compound, space group, system, theory, remark, result
ordered Bi2Se2.5S0.5, C2/m, -, hybrid DFT (HSE06), -, computed band gap 0.5 eV
BeSiSb2, I-42d, -, r2SCAN+rVV10, -, volume 24 Å³/atom
Mg2OS, Pmmn, -, DFT (r2SCAN), -, shear modulus 64 GPa; Young's modulus 158 GPa
UVC2(011) surface, Pnma, -, DFT (r2SCAN), -, surface energy 2.7 J/m2
calcium indium oxide, Pnma, -, DFT (r2SCAN), -, shear modulus 71 GPa; Young's modulus 183 GPa
Co3N, P6322, dilute Ga solute, DFT (r2SCAN), -, heat of solution of Ga 0.48 eV; heat of solution of Ga at saturation 1.79 eV; change of volume by one atom of Ga 2.5 Å³
BaAg2MnV2O8, P-3, -, r2SCAN+rVV10, -, energy of formation -2.2 eV/atom
Pb2Ti3O8, C2/m, -, r2SCAN+rVV10, -, electron self-trapping energy 0.34 eV; depth of the self-trapped electron's level 0.98 eV
Cs2Ga3(As3O10)(AsO4)2, C2/c, no spin, r2SCAN+rVV10, -, computed band gap 3.5 eV
YBiO3(11-20) surface, R3c, -, DFT (r2SCAN), perhaps lowered by a distortion, surface energy 0.9 J/m2
Co3InSn2, P6/mmm, (10-10) surface, DFT (r2SCAN), "on (10−10), next to Co and In", energy of H2O's fragments side by side in r2SCAN -0.84 eV
Y2FeCrO6, P21/c, -, DFT (r2SCAN), -, volume 11 Å³/atom
Gd7YV8F48, Fm-3m, -, r2SCAN+U, the magnetic order is undecided, largest atomic moment 6.84 μB; magnetisation 0.34 T; lead of parallel spins over the best other order -2 meV per magnetic atom
Ni3IrSi8, Pm-3m, "(210) surface, no spin", RPBE, -, surface energy 1.2 J/m2
ordered ZnGeAs0.5P1.5, C2, -, G0W0 with spin-orbit coupling, -, computed band gap 1.9 eV
InZr2Te4, P-3m1, -, r2SCAN+rVV10, -, bulk modulus 33 GPa